Calculated properties

[B3LYP-D4/C-PCM] first transition state in the aqueous oxidation of the Ge-H bond of GeH(GeH3)F-H (a cluster model of germanium) by HO2⁻, 3 further explicit waters, etchant at 1 mol/L, multistep oxidation; at this point: Ge-O forms and 2 H transfers: Ge-H distance (bond to the leaving group) = 1.535 Å, magnitude of the imaginary frequency = 738 cm-1, Ge-O distance (forming bond) = 2.486 Å, angle between the forming bond and the bond to the leaving group = 80 degrees
[B3LYP-D4/C-PCM] first transition state in the aqueous cleavage of the Ge-H bond of Ge(SiH3)F2-H (a cluster model of SiGe) by water, 3 further explicit waters, in pure water, associative path; at this point: Ge-O forms and H transfer: Ge-H distance (bond to the leaving group) = 1.551 Å, magnitude of the imaginary frequency = 101 cm-1, Ge-O distance (forming bond) = 2.213 Å, angle between the forming bond and the bond to the leaving group = 151 degrees
[B3LYP-D4/C-PCM] the transition state in the aqueous oxidation of the Ge-H bond of GeH(GeH3)2-H (a cluster model of germanium) by H2O2 with HF, 3 further explicit waters, etchant at 1 mol/L, its parts already together, one-step oxidation; at this point: Ge-O forms, H-O forms, Ge-H breaks, O-O breaks and H transfer: Ge-H distance (bond to the leaving group) = 1.645 Å, magnitude of the imaginary frequency = 968 cm-1, Ge-O distance (forming bond) = 2.984 Å, angle between the forming bond and the bond to the leaving group = 10 degrees
[ωB97X-D3(BJ)] gaseous GeH2(tBu)⁺, singlet, cation of: (tert-butyl)dihydridogermanium: Ge-H distance (center to ligand) = 1.525 Å, Ge-C distance (center to ligand) = 1.904 Å, smallest C-Ge-H angle = 120 degrees, largest C-Ge-H angle = 121 degrees, H-Ge-H angle = 118 degrees
[ωB97X-D3(BJ)] gaseous GeH2(NCMe), name: (acetonitrile)dihydridogermanium: Ge-H distance (center to ligand) = 1.587 Å, Ge-N distance = 2.141 Å, H-Ge-H angle = 93 degrees, H-Ge-N angle = 87 degrees
[B3LYP-D4/C-PCM] first transition state in the aqueous cleavage of the Ge-H bond of Ge(GeH3)(OH)2-H (a cluster model of germanium) by F⁻, 3 further explicit waters, etchant at 1 mol/L, associative path; at this point: Ge-F forms: Ge-H distance (bond to the leaving group) = 1.537 Å, magnitude of the imaginary frequency = 61 cm-1, Ge-F distance (forming bond) = 2.605 Å, angle between the forming bond and the bond to the leaving group = 81 degrees
[ωB97X-D3(BJ)] gaseous GeHF2Cl⁺, doublet, cation of: chlorodifluorogermane: Ge-H distance = 1.508 Å, Ge-F distance (center to ligand) = 1.678 Å, Ge-Cl distance = 2.399 Å, smallest Cl-Ge-F angle = 92 degrees, largest Cl-Ge-F angle = 98 degrees, Cl-Ge-H angle = 107 degrees
[ωB97X-D3(BJ)] gaseous GeH(OH)3, name: trihydroxygermane: Ge-H distance (center to ligand) = 1.523 Å, Ge-O distance (center to ligand) = 1.767 Å, smallest H-Ge-O angle = 106 degrees, largest H-Ge-O angle = 114 degrees, smallest O-Ge-O angle = 103 degrees, largest O-Ge-O angle = 111 degrees
[B3LYP-D4/C-PCM] the first transition state in the aqueous cleavage of the Ge-H bond of GeH(SiH3)(OH)-H (a cluster model of SiGe) by OH⁻, 3 further explicit waters, etchant at 1 mol/L, associative path; at this point: Ge-O forms and H transfer: Ge-H distance (bond to the leaving group) = 1.540 Å, magnitude of the imaginary frequency = 769 cm-1, Ge-O distance (forming bond) = 2.428 Å, angle between the forming bond and the bond to the leaving group = 85 degrees
[B3LYP-D4/C-PCM] the second transition state in the aqueous cleavage of the Ge-H bond of Ge(GeH3)2F-H (a cluster model of germanium) by F⁻, 3 further explicit waters, etchant at 1 mol/L, associative path; at this point: Ge-H breaks and H transfer: Ge-H distance (bond to the leaving group) = 2.137 Å, magnitude of the imaginary frequency = 497 cm-1
[B3LYP-D4/C-PCM] transition state in the aqueous cleavage of the Ge-H bond of GeH(GeH3)2-H (a cluster model of germanium) by HF with HCl, 3 further explicit waters, etchant at 1 mol/L, its parts already together, direct path with no adduct; at this point: Ge-F forms, Ge-H breaks and 3 H transfers: Ge-H distance (bond to the leaving group) = 1.779 Å, magnitude of the imaginary frequency = 417 cm-1, Ge-F distance (forming bond) = 2.328 Å, angle between the forming bond and the bond to the leaving group = 173 degrees
[B3LYP-D4/C-PCM] intermediate in the aqueous cleavage of the Ge-H bond of GeH2(GeH3)-H (a cluster model of germanium) by OH⁻, 3 further explicit waters, etchant at 1 mol/L, direct path with no adduct; at this point: with the bond broken and a new group on the center: Ge-H distance (bond to the leaving group) = 3.563 Å, Ge-O distance (new bond) = 1.826 Å, angle between the new bond and the bond to the leaving group = 40 degrees
[B3LYP-D4/C-PCM] the transition state in the aqueous oxidation of the Ge-H bond of GeH2(SiH3)-H (a cluster model of SiGe) by HO2⁻, 3 further explicit waters, etchant at 1 mol/L, one-step oxidation; at this point: Ge-O forms, H-O forms, Ge-H breaks and O-O breaks: Ge-H distance (bond to the leaving group) = 1.663 Å, magnitude of the imaginary frequency = 785 cm-1, Ge-O distance (forming bond) = 2.760 Å, angle between the forming bond and the bond to the leaving group = 18 degrees
[ωB97X-D3(BJ)] the transition state of the gas-phase protolysis GeH4 + HCl → GeH3Cl + H2, singlet path: Ge-H distance (breaking bond) = 1.83 Å, Ge-H Mayer bond order (breaking bond) = 0.36, H-Cl distance (breaking bond) = 1.77 Å, H-Cl Mayer bond order (breaking bond) = 0.26, Ge-Cl distance (forming bond) = 2.63 Å, Ge-Cl Mayer bond order (forming bond) = 0.47
[ωB97X-D3(BJ)] gaseous GeH3(SiMe3), name: (trimethylsilyl)germane: Ge-H distance (center to ligand) = 1.542 Å, Ge-Si distance = 2.369 Å, H-Ge-H angle = 107 degrees, H-Ge-Si angle = 112 degrees
[ωB97X-D3(BJ)] gaseous GeH3(iBu), name: isobutylgermane: Ge-H distance (center to ligand) = 1.540 Å, Ge-C distance (center to ligand) = 1.956 Å, smallest C-Ge-H angle = 110 degrees, largest C-Ge-H angle = 112 degrees, smallest H-Ge-H angle = 108 degrees, largest H-Ge-H angle = 109 degrees
[ωB97X-D3(BJ)] gaseous GeH(OMe)2⁺, singlet, cation of: hydridodimethoxogermanium: Ge-H distance (center to ligand) = 1.512 Å, Ge-O distance (center to ligand) = 1.684 Å, smallest H-Ge-O angle = 119 degrees, largest H-Ge-O angle = 125 degrees, O-Ge-O angle = 116 degrees
[B3LYP-D4/C-PCM] the intermediate in the aqueous cleavage of the Ge-H bond of Ge(SiH3)3-H (a cluster model of SiGe) by F⁻, 3 further explicit waters, etchant at 1 mol/L, direct path with no adduct; at this point: with the bond broken and a new group on the center: Ge-H distance (bond to the leaving group) = 4.085 Å
[B3LYP-D4/C-PCM] transition state in the aqueous cleavage of the Ge-H bond of GeH3-H by water, 3 further explicit waters, in pure water, direct path with no adduct; at this point: Ge-O forms, Ge-H breaks and 4 H transfers: Ge-H distance (bond to the leaving group) = 1.785 Å, magnitude of the imaginary frequency = 420 cm-1, Ge-O distance (forming bond) = 2.060 Å, angle between the forming bond and the bond to the leaving group = 174 degrees
[B3LYP-D4/C-PCM] the intermediate in the aqueous cleavage of the Ge-H bond of Ge(GeH3)(OH)2-H (a cluster model of germanium) by water, 3 further explicit waters, in pure water, associative path; at this point: adduct: Ge-H distance (bond to the leaving group) = 1.542 Å
[B3LYP-D4/C-PCM] second intermediate in the aqueous cleavage of the Ge-H bond of Ge(SiH3)(OH)2-H (a cluster model of SiGe) by F⁻, 3 further explicit waters, etchant at 1 mol/L, associative path; at this point: with the bond broken and a new group on the center: Ge-H distance (bond to the leaving group) = 3.517 Å, Ge-F distance (new bond) = 1.824 Å, angle between the new bond and the bond to the leaving group = 86 degrees
[B3LYP-D4/C-PCM] first transition state in the aqueous cleavage of the Ge-H bond of Ge(SiH3)2(OH)-H (a cluster model of SiGe) by HF, 3 further explicit waters, etchant at 1 mol/L, associative path; at this point: Ge-F forms and 4 H transfers: Ge-H distance (bond to the leaving group) = 1.534 Å, magnitude of the imaginary frequency = 501 cm-1, Ge-F distance (forming bond) = 2.245 Å, angle between the forming bond and the bond to the leaving group = 82 degrees
[PBE0-D3(BJ)] gaseous GeH2(py), py: pyridine: Ge-H distance (centre to ligand) = 1.593 Å, Ge-N distance (centre to ligand) = 2.130 Å, intrinsic atomic orbital charge on the central Ge = -0.03 e, Bader charge on the central Ge = 0.75 e
[B3LYP-D4/C-PCM] the transition state in the aqueous oxidation of the Ge-H bond of GeH(GeH3)2-H (a cluster model of germanium) by H2O2, 2 further explicit waters, etchant at 1 mol/L, one-step oxidation; at this point: Ge-O forms, H-O forms, Ge-H breaks, O-O breaks and 3 H transfers: Ge-H distance (bond to the leaving group) = 1.667 Å, magnitude of the imaginary frequency = 853 cm-1, Ge-O distance (forming bond) = 2.959 Å, angle between the forming bond and the bond to the leaving group = 8 degrees